With r2SCAN+rVV10, we obtain for Fr3InBi2 in Ibam an In–Bi nearest-neighbor distance of 3.01 angstrom and a Fr–Bi nearest-neighbor distance of 3.85 angstrom.
With r2SCAN+U, we obtain for K3MgTi7O16 in P1 an E_hull of 0.0 meV per atom and a crystallographic density D_x of 3.37 g/cm³.
Calculations on Ag2ZrSe3 in P1 with r2SCAN yield a B/G ratio of 2.57, a longitudinal sound velocity v_L of 3.26 km/s, a shear sound velocity of 1.65 km/s, an average sound velocity of 1.85 km/s, a Debye temp. of 194 K and a theoretical minimum κ_L of 0.45 W/(m K).
Calculations on weberite-type Ag2MgInF7 with r2SCAN yield a conduction-band effective mass of 0.53 m_0.